{"formula": "LiGeBr3", "sg": "P63", "xc": "r²SCAN", "high-frequency dielectric constant ε_∞ (r2SCAN)": 4.50}
{"formula": "Y4SnGe3O14", "sg": "R-3m", "xc": "r²SCAN", "high-frequency dielectric constant ε_∞ (r2SCAN)": 4.07}
{"formula": "WMoSe4", "sg": "P-6m2", "xc": "r²SCAN", "high-frequency dielectric constant ε_∞ (r2SCAN)": 10.67}
{"formula": "Sr₃(BO₃)₂ (strontium orthoborate)", "sg": "R3̄c", "xc": "r²SCAN", "high-frequency dielectric constant ε_∞ (r2SCAN)": 2.94}